Computed values

r²SCAN, harmonic predicts that NdSc7Hf8N16 [R-3m] (element: Nd) has a single-axis r.m.s. atomic displacement √⟨u²⟩ of Nd at T = 298 K (r2SCAN meta-GGA) of 0.048 Å.